First-principles data

At the PBE level, M'-type yttrium tantalate ([010] axis strained uniaxially by +1%) (remark: doubtful: the k-points may have missed a band edge, or a crossing of bands) shows a mean electron effective mass of 1.91 m_e.

At the PBE level, PbLaScO4 [I4mm, #107] ([001] axis strained uniaxially by -1.5%) shows a mean electron effective mass of 0.52 m_e.

At the PBEsol level, KNaBr2 [P-3m1, #164] shows a mean electron effective mass of 0.34 m_e.

According to optB88-vdW, SrCaAsI [Pmm2, #25] (biaxial ε_∥ = -0.5%, (001) plane) has a mean electron effective mass of 0.27 m_e.

According to PBE+D3, GeSiN2O [Cm, #8] ([100] axis strained uniaxially by -3%) has a mean electron effective mass of 0.46 m_e.

According to PBEsol, Ga6P4SbAs [Pm, #6] (biaxial ε_∥ = -1.2%, (001) plane) (remark: doubtful) has a mean electron effective mass of 0.17 m_e.

At the PBEsol level, an ultrathin sheet of GaS (gallium(II) sulfide) (biaxial in-plane strain ε = +4.5%) shows a mean electron effective mass of 0.19 m_e.

According to PBE, LiPN2 [I-42d, #122] (biaxial ε_∥ = -1%, (001) plane) has a mean electron effective mass of 0.45 m_e.

At the RPBE level, ScGe2NbO6 [Amm2, #38] shows a mean electron effective mass of 1.13 m_e.

According to LDA, CaMg2PBi [P3m1, #156] (remark: doubtful) has a mean electron effective mass of 0.34 m_e.

According to rev-vdW-DF2, CaSnCl4 [P4/nmm] (at 3 GPa) has a mean electron effective mass of 0.54 m_e.

According to PBE+D3(BJ), LiAg3Cl4 [C2/m, #12] (biaxial ε_∥ = -1.5%, (001) plane) (remark: doubtful: the differences between the cells may be largely numerical noise or rounding) has a mean electron effective mass of 0.31 m_e.